Formula, Space group, System, Functional, Remark, Result, lab value
SnRe3Ge2, P6/mmm, lattice parameters set to Mn3SnGe2 values, SevenNet-l3i5 (machine-learned potential), without LO-TO splitting, highest optical phonon frequency at Γ 342 cm⁻¹, -
berndtite (SnS2), P-3m1, -, rev-vdW-DF2, -, atomic volume 23.0 Å3/atom, -
Al2SSe2, Imm2, lattice parameters set to Ga2SSe2 values, DD-PBE0, -, calculated lowest direct bandgap 3.634 eV, -
NiCuMo2Ti8, I4/mmm, -, DFT (PBEsol), -, formation energy -0.10 eV/atom, -
hafnon (HfSiO4), -, -1.5% equibiaxial strain in (001), HSE06+BSE, -, lowest direct exciton binding energy 0.994 eV; energy of the lowest optically active exciton 6.757 eV; refractive index at 589 nm including excitonic effects 2.021, -
MoZr4HfN6, P3m1, -, r2SCAN meta-GGA, -, D(E) averaged from about 0.4 eV below to about 0.4 eV above E_F 0.395 states/eV per atom, -
ZnHf4C2S, P-6m2, lattice parameters set to Hf4ZnN2S values, HISS, -, D(E) averaged from about 0.2 eV below to about 0.2 eV above E_F 0.323 states/eV per atom, -
SnPbMg2Se4, Pmm2, -, HSE06 hybrid DFT, -, calculated lowest direct bandgap 1.459 eV, -
hexagonal perovskite Ta4Ba5O15, -, -1.6% uniaxial strain parallel to [1-100], HSE06 hybrid DFT, -, lowest zone-center optical phonon frequency (negative if imaginary) 59.63 cm⁻¹, -
Ti2YN3, I4/mmm, P = 3 GPa, DFT (PBEsol), -, lowest zone-center optical phonon frequency (negative if imaginary) 195.3 cm⁻¹, -
InGa2AsNSb, P1, -, SevenNet-l3i5 (machine-learned potential), -, formation energy -0.03 eV/atom, -
KCo2P2, I4/mmm, -, HSE06 hybrid DFT, -, D(E) averaged from about 0.2 eV below to about 0.2 eV above E_F 0.201 states/eV per atom, -
NaCl-type SrO, -, -, DFT (PBEsol), -, static k value 19.8, "static permittivity 13.3 (273 K, at 2 MHz)"
AuZrCl6, P-1, -3% equibiaxial strain in (010), r²SCAN+D3(BJ), -, largest Au–ligand distance in the first coordination shell 2.425 Å; strain perpendicular to the (010) plane 2.890 %, -
Al3MoY2, R-3m, -, rMS-RPBEl, -, D(E) averaged from about 0.2 eV below to about 0.2 eV above E_F 0.762 states/eV per atom, -
Na3K3O2S, Cm, -, DFT (PBEsol), -, electron effective mass 0.33 m_e, -
hexagonal Ga2S3, P61, -, evGW@r²SCAN, -, calculated lowest direct bandgap 3.763 eV, Ga2S3 (Cc): band gap 3.2 eV
CoPtHf4, P4/mmm, -, r2SCAN meta-GGA, -, calculated band gap E_g 0.00 eV, -
HgK2SiS2Se2, C2, -, DFT (PBEsol), -, static k value 13.2, -
HgMg3S2Se2, Pmm2, -, DFT (PBEsol), doubtful, directional harmonic mean hole mass ⟨1/m_h*⟩⁻¹ 0.749 m_e, -
TcKRb2O4, I-4, -, HSE06 hybrid DFT, -, calculated lowest direct bandgap 2.545 eV, -
Cd2AuHf, F-43m, -, DFT-LDA, -, D(E) averaged from about 0.2 eV below to about 0.2 eV above E_F 0.375 states/eV per atom; average Fermi velocity 6.432 10⁵ m/s, -
Ni4Nb, I4/m, -, MACE-MPA-0 (machine-learned potential), -, B_0 208 GPa, -
Ir2TiCaGe, I-4m2, -, HSE06 hybrid DFT, -, D(E) averaged from about 0.2 eV below to about 0.2 eV above E_F 0.436 states/eV per atom, -